Simulation summary

| formula | case | method | remark | E_bind to an adjacent Ni vacancy (> 0 for attraction) [eV] |
|---|---|---|---|---|
| Ni-site Bi in amorphous Ni50Ta50 | mean over sites | PBEsol on r2SCAN geometries | not checked against measurements; a learned potential made the glass; only 2 sites gave a value; sites were chosen for an easy hop of the host's atom | 0.69 |